First-principles data

We ran RPBE on r²SCAN+rVV10 geometries on a shorted capacitor of tetragonal (P4mm) BaTiO3 (001) between V(001) electrodes (17 cation planes thick, ending in BaO, bcc V strained to fit the film, abrupt single-domain model, polarity named as it started) (remark: the same calculation in HSE06 missed its lab check; the electrode is strained by up to 5.9%; the film lost most of its polarization as it relaxed; carriers spilled into the film in r2SCAN+rVV10, so barriers and fields reflect a pinned band edge, not the interface; rough, as the potential in the film isn't linear) and found that its electron barrier Φ$_e$ at the interface with negative bound polarization charge is -0.44 eV, its n-type Schottky barrier with polarisation pointing towards the interface is -0.46 eV, its Φ$_p$ (P pointing away from the interface) is 2.28 eV and its φ$_{Bp}$ at the interface where P points from the film into the electrode is 2.30 eV. When a shorted metal-ferroelectric-metal structure of Pca2_1 Hf$_{0.5}$Zr$_{0.5}$O$_2$(001) with Ti-terminated TiN(111) as top and bottom electrodes (8 cation planes thick, ordered alloy, at -1% biaxial strain, rock-salt TiN strained to fit the film, abrupt single-domain model, polarization counted from cubic fluorite) is calculated with LDA on r²SCAN+rVV10 geometries (remark: the same calculation in HSE06 missed its lab check), the electron barrier Φ$_e$ at the interface with negative bound polarization charge is 0.83 eV, the n-type Schottky barrier with polarisation pointing towards the interface is 0.75 eV, the Φ$_p$ (P pointing away from the interface) is 3.19 eV and the φ$_{Bp}$ at the interface where P points from the film into the electrode is 3.27 eV. When a ferroelectric o-phase (Pca21) Hf$_{0.5}$Zr$_{0.5}$O$_2$ (001) layer between two grounded Pt (111) contacts (8 cation planes in the ordered alloy film, lattice mismatch taken up by straining the fcc platinum, sharp-interface monodomain model, polarization relative to the cubic fluorite parent) is calculated with PBEsol with a finer k-mesh on r²SCAN+rVV10 geometries (remark: the same calculation in HSE06 missed its lab check; the electrode is strained by up to 5.7%; an electrode reconstructed), the electron barrier Φ$_e$ at the interface with negative bound polarization charge is 2.46 eV, the n-type Schottky barrier with polarisation pointing towards the interface is 2.58 eV, the Φ$_p$ (P pointing away from the interface) is 1.57 eV and the φ$_{Bp}$ at the interface where P points from the film into the electrode is 1.45 eV. We ran r²SCAN+rVV10 on a P4mm BaTiO$_3$(001) ferroelectric capacitor with SrO-terminated SrRuO$_3$(001) top and bottom electrodes in short circuit (17 cation planes thick, ending in TiO2, cubic perovskite SrRuO3 strained to fit the film, abrupt single-domain model, with Al in place of all the outermost cations at its top interface, polarized toward the top interface) (remark: the same calculation in HSE06 missed its lab check; sensitive to spin) and found that its electron barrier Φ$_e$ at the interface with negative bound polarization charge is 1.30 eV, its n-type Schottky barrier with polarisation pointing towards the interface is 1.34 eV, its Φ$_p$ (P pointing away from the interface) is 0.92 eV and its φ$_{Bp}$ at the interface where P points from the film into the electrode is 0.89 eV. We ran PBEsol on r²SCAN+rVV10 geometries on a shorted metal-ferroelectric-metal structure of Pca2_1 HfO$_2$(001) with B-terminated ZrB$_2$(0001) as top and bottom electrodes (single-domain film of 8 cation layers, sharp interfaces, ZrB$_2$ (AlB$_2$ structure) strained to the film lattice, P relative to cubic fluorite) (remark: the same calculation in HSE06 missed its lab check) and found that its electron barrier Φ$_e$ at the interface with negative bound polarization charge is 2.15 eV, its n-type Schottky barrier with polarisation pointing towards the interface is 2.83 eV, its Φ$_p$ (P pointing away from the interface) is 2.35 eV and its φ$_{Bp}$ at the interface where P points from the film into the electrode is 1.66 eV. When a shorted thin-film capacitor of wurtzite-structured AlN(0001) with Si-terminated NiSi$_2$(111) as top and bottom electrodes (8 cation layers thick, fluorite-structure NiSi$_2$ strained to match the film, single domain with abrupt interfaces) is calculated with HSE06 band edges on the r²SCAN+rVV10 line-up (remark: this method missed its lab check; the electrode is strained by up to 5.8%; an electrode reconstructed), the electron barrier Φ$_e$ at the interface with negative bound polarization charge is 1.94 eV, the n-type Schottky barrier with polarisation pointing towards the interface is 2.96 eV, the Φ$_p$ (P pointing away from the interface) is 3.76 eV and the φ$_{Bp}$ at the interface where P points from the film into the electrode is 2.74 eV. We ran HSE06 band edges on the r²SCAN+rVV10 line-up on a shorted thin-film capacitor of wurtzite-structured Al$_{0.67}$Sc$_{0.33}$N(0001) with Ti-terminated TiN(111) as top and bottom electrodes (t$_{FE}$ = 6 cation layers, ordered alloy (minority-cation zigzag chains), B1-TiN strained to match the FE, single domain, abrupt electrode/FE interfaces) (remark: this method missed its lab check; the electrode is strained by up to 5.6%; the film is so thin that its interfaces distort its middle) and found that its electron barrier Φ$_e$ at the interface with negative bound polarization charge is 0.74 eV, its n-type Schottky barrier with polarisation pointing towards the interface is 2.12 eV, its Φ$_p$ (P pointing away from the interface) is 3.42 eV and its φ$_{Bp}$ at the interface where P points from the film into the electrode is 2.04 eV. We ran RPBE on r²SCAN+rVV10 geometries on a ferroelectric o-phase (Pca21) Hf$_{0.5}$Zr$_{0.5}$O$_2$ (001) layer between two grounded Mo (110) contacts (8-cation-layer monodomain film, cation-ordered, sharp interfaces, bcc Mo electrodes strained to the film lattice, 1/2 excess F per terminal cation at the top interface, P referenced to cubic fluorite and directed toward the top electrode) (remark: the same calculation in HSE06 missed its lab check) and found that its electron barrier Φ$_e$ at the interface with negative bound polarization charge is 1.48 eV, its n-type Schottky barrier with polarisation pointing towards the interface is 1.57 eV, its Φ$_p$ (P pointing away from the interface) is 2.67 eV and its φ$_{Bp}$ at the interface where P points from the film into the electrode is 2.58 eV. We ran HSE06 band edges on the r²SCAN+rVV10 line-up on a shorted thin-film capacitor of wurtzite-structured AlN(0001) with Ti-terminated TiN(111) as top and bottom electrodes (thickness 8 cation planes, B1-TiN strained in plane to the ferroelectric, atomically sharp interfaces, monodomain) (remark: this method missed its lab check; sensitive to spin) and found that its electron barrier Φ$_e$ at the interface with negative bound polarization charge is 2.21 eV, its n-type Schottky barrier with polarisation pointing towards the interface is 2.58 eV, its Φ$_p$ (P pointing away from the interface) is 3.47 eV and its φ$_{Bp}$ at the interface where P points from the film into the electrode is 3.10 eV. We ran PBEsol on r²SCAN+rVV10 geometries on the Ag(001)/P4mm-PbTiO$_3$(001)/Ag(001) junction in short circuit (17 cation planes thick, ending in TiO2, fcc Ag strained to fit the film, abrupt single-domain model) (remark: the same calculation in HSE06 missed its lab check; the electrode is strained by up to 5.0%; carriers spilled into the film in r2SCAN+rVV10, so barriers and fields reflect a pinned band edge, not the interface) and found that its electron barrier Φ$_e$ at the interface with negative bound polarization charge is 0.59 eV, its n-type Schottky barrier with polarisation pointing towards the interface is -0.50 eV, its Φ$_p$ (P pointing away from the interface) is 1.00 eV and its φ$_{Bp}$ at the interface where P points from the film into the electrode is 2.09 eV. When the Pt(001)/P4mm-BaTiO$_3$(001)/Pt(001) junction in short circuit (17 cation planes with BaO outermost, ε$_{biaxial}$ = -1%, Pt in the fcc structure strained to the film's in-plane cell, sharp-interface monodomain model) is calculated with HSE06 band edges on the r²SCAN+rVV10 line-up (remark: this method missed its lab check), the electron barrier Φ$_e$ at the interface with negative bound polarization charge is 0.90 eV, the n-type Schottky barrier with polarisation pointing towards the interface is 1.36 eV, the Φ$_p$ (P pointing away from the interface) is 2.48 eV and the φ$_{Bp}$ at the interface where P points from the film into the electrode is 2.02 eV. When the Ir(001)/P4mm-KNbO$_3$(001)/Ir(001) junction in short circuit (17 cation planes thick, ending in NbO2, fcc Ir strained to fit the film, abrupt single-domain model) is calculated with r²SCAN+rVV10 (remark: the same calculation in HSE06 missed its lab check; sensitive to the k-mesh; carriers spilled into the film in r2SCAN+rVV10, so barriers and fields reflect a pinned band edge, not the interface), the electron barrier Φ$_e$ at the interface with negative bound polarization charge is 0.21 eV, the n-type Schottky barrier with polarisation pointing towards the interface is -0.53 eV, the Φ$_p$ (P pointing away from the interface) is 1.76 eV and the φ$_{Bp}$ at the interface where P points from the film into the electrode is 2.51 eV. We ran RPBE on r²SCAN+rVV10 geometries on the Ir(001)/P4mm-PbTiO$_3$(001)/Ir(001) junction in short circuit (17 cation planes thick, ending in TiO2, fcc Ir strained to fit the film, abrupt single-domain model) (remark: the same calculation in HSE06 missed its lab check; carriers spilled into the film in r2SCAN+rVV10, so barriers and fields reflect a pinned band edge, not the interface) and found that its electron barrier Φ$_e$ at the interface with negative bound polarization charge is 0.39 eV, its n-type Schottky barrier with polarisation pointing towards the interface is -0.37 eV, its Φ$_p$ (P pointing away from the interface) is 1.34 eV and its φ$_{Bp}$ at the interface where P points from the film into the electrode is 2.10 eV. We ran PBEsol with a finer k-mesh on r²SCAN+rVV10 geometries on a ferroelectric o-phase (Pca21) Hf$_{0.5}$Zr$_{0.5}$O$_2$ (111) layer between two grounded Ru (0001) contacts (6 cation planes thick, ordered alloy, hcp Ru strained to fit the film, abrupt single-domain model, polarization counted from cubic fluorite, with W in place of all the outermost cations and 1 O added for each outermost cation at its top interface, polarized toward the top interface) (remark: the same calculation in HSE06 missed its lab check; the film became distorted at an interface) and found that its electron barrier Φ$_e$ at the interface with negative bound polarization charge is 1.52 eV, its n-type Schottky barrier with polarisation pointing towards the interface is 1.21 eV, its Φ$_p$ (P pointing away from the interface) is 2.57 eV and its φ$_{Bp}$ at the interface where P points from the film into the electrode is 2.88 eV. When a shorted capacitor of wurtzite AlN (0001) between Ni(111) electrodes (8 cation planes thick, fcc Ni strained to fit the film, abrupt single-domain model) is calculated with RPBE on r²SCAN+rVV10 geometries (remark: the same calculation in HSE06 missed its lab check), the electron barrier Φ$_e$ at the interface with negative bound polarization charge is 2.50 eV, the n-type Schottky barrier with polarisation pointing towards the interface is 2.75 eV, the Φ$_p$ (P pointing away from the interface) is 1.84 eV and the φ$_{Bp}$ at the interface where P points from the film into the electrode is 1.60 eV. We ran r²SCAN+rVV10 on a shorted capacitor of wurtzite AlN (0001) between B-ended TiB2(0001) electrodes (8 cation planes thick, AlB2-type TiB2 strained to fit the film, abrupt single-domain model) (remark: the same calculation in HSE06 missed its lab check) and found that its electron barrier Φ$_e$ at the interface with negative bound polarization charge is 2.04 eV, its n-type Schottky barrier with polarisation pointing towards the interface is 3.27 eV, its Φ$_p$ (P pointing away from the interface) is 2.92 eV and its φ$_{Bp}$ at the interface where P points from the film into the electrode is 1.69 eV. When a shorted capacitor of polar (Pca21) Hf0.5Zr0.5O2 (001) between W(110) electrodes (8 cation planes thick, ordered alloy, bcc W strained to fit the film, abrupt single-domain model, polarization counted from cubic fluorite, with 1/2 O removed for each outermost cation at its top interface, polarized away from the top interface) is calculated with HSE06 band edges on the r²SCAN+rVV10 line-up (remark: this method missed its lab check), the electron barrier Φ$_e$ at the interface with negative bound polarization charge is 2.04 eV, the n-type Schottky barrier with polarisation pointing towards the interface is 2.34 eV, the Φ$_p$ (P pointing away from the interface) is 3.74 eV and the φ$_{Bp}$ at the interface where P points from the film into the electrode is 3.44 eV. We ran TASK on r²SCAN+rVV10 geometries on a shorted thin-film capacitor of wurtzite-structured Al$_{0.67}$Sc$_{0.33}$N(0001) with Ru-terminated RuAl(001) as top and bottom electrodes (8-cation-layer monodomain film, minority cations ordered in zigzag chains, sharp interfaces, CsCl-structure RuAl electrodes strained to the film lattice) (remark: the same calculation in HSE06 missed its lab check; the electrode is strained by up to 5.5%) and found that its electron barrier Φ$_e$ at the interface with negative bound polarization charge is 1.82 eV, its n-type Schottky barrier with polarisation pointing towards the interface is 1.15 eV, its Φ$_p$ (P pointing away from the interface) is 1.98 eV and its φ$_{Bp}$ at the interface where P points from the film into the electrode is 2.65 eV. When the Ir(111)/wz-Zn$_{0.67}$Mg$_{0.33}$O(0001)/Ir(111) heterostructure under short-circuit conditions (8 cation layers thick, ordered alloy with minority cations in zigzag chains, fcc Ir strained to match the film, abrupt interfaces, single domain) is calculated with r²SCAN+rVV10 (remark: the same calculation in HSE06 missed its lab check; a band edge is near the Fermi level in r2SCAN+rVV10, so carriers may spill into the film), the electron barrier Φ$_e$ at the interface with negative bound polarization charge is 0.07 eV, the n-type Schottky barrier with polarisation pointing towards the interface is 0.99 eV, the Φ$_p$ (P pointing away from the interface) is 2.07 eV and the φ$_{Bp}$ at the interface where P points from the film into the electrode is 1.15 eV. When a short-circuited NiSi$_2$(111)/ZrO$_2$(111)/NiSi$_2$(111) capacitor with a ferroelectric Pca2_1 film and Si-terminated electrodes (monodomain ferroelectric 6 cation layers thick, NiSi$_2$ (CaF2 structure) constrained to its in-plane lattice, abrupt interfaces, polarization with respect to Fm-3m fluorite) is calculated with LDA on r²SCAN+rVV10 geometries (remark: the same calculation in HSE06 missed its lab check; the electrode is strained by up to 5.6%), the electron barrier Φ$_e$ at the interface with negative bound polarization charge is 0.62 eV, the n-type Schottky barrier with polarisation pointing towards the interface is 0.97 eV, the Φ$_p$ (P pointing away from the interface) is 3.18 eV and the φ$_{Bp}$ at the interface where P points from the film into the electrode is 2.83 eV. We ran RPBE on r²SCAN+rVV10 geometries on the Pd(111)/wz-ZnO(0001)/Pd(111) heterostructure under short-circuit conditions (thickness = 8 cation planes, misfit strain applied to the fcc Pd electrodes, abrupt interfaces and a single domain assumed) (remark: the same calculation in HSE06 missed its lab check; sensitive to spin; a band edge is near the Fermi level in r2SCAN+rVV10, so carriers may spill into the film) and found that its electron barrier Φ$_e$ at the interface with negative bound polarization charge is 0.00 eV, its n-type Schottky barrier with polarisation pointing towards the interface is 0.13 eV, its Φ$_p$ (P pointing away from the interface) is 0.92 eV and its φ$_{Bp}$ at the interface where P points from the film into the electrode is 0.78 eV. When a shorted capacitor of wurtzite AlN (0001) between Ru(0001) electrodes (12 cation planes thick, hcp Ru strained to fit the film, abrupt single-domain model) is calculated with LDA on r²SCAN+rVV10 geometries (remark: the same calculation in HSE06 missed its lab check; sensitive to the k-mesh), the electron barrier Φ$_e$ at the interface with negative bound polarization charge is 2.63 eV, the n-type Schottky barrier with polarisation pointing towards the interface is 2.80 eV, the Φ$_p$ (P pointing away from the interface) is 1.70 eV and the φ$_{Bp}$ at the interface where P points from the film into the electrode is 1.53 eV. When the Ir(110)/wz-AlN(0001)/Ir(110) heterostructure under short-circuit conditions (thickness = 8 cation planes, misfit strain applied to the fcc Ir electrodes, abrupt interfaces and a single domain assumed) is calculated with PBEsol with a finer k-mesh on r²SCAN+rVV10 geometries (remark: the same calculation in HSE06 missed its lab check), the electron barrier Φ$_e$ at the interface with negative bound polarization charge is 2.80 eV, the n-type Schottky barrier with polarisation pointing towards the interface is 2.32 eV, the Φ$_p$ (P pointing away from the interface) is 1.40 eV and the φ$_{Bp}$ at the interface where P points from the film into the electrode is 1.88 eV. When a ferroelectric o-phase (Pca21) HfO$_2$ (111) layer between two grounded Ru (0001) contacts (thickness 6 cation layers, hcp-Ru strained to the film's in-plane lattice, single domain, abrupt interfaces, cubic fluorite as the polarization reference) is calculated with PBEsol with a finer k-mesh on r²SCAN+rVV10 geometries (remark: the same calculation in HSE06 missed its lab check), the electron barrier Φ$_e$ at the interface with negative bound polarization charge is 1.83 eV, the n-type Schottky barrier with polarisation pointing towards the interface is 2.01 eV, the Φ$_p$ (P pointing away from the interface) is 2.53 eV and the φ$_{Bp}$ at the interface where P points from the film into the electrode is 2.35 eV.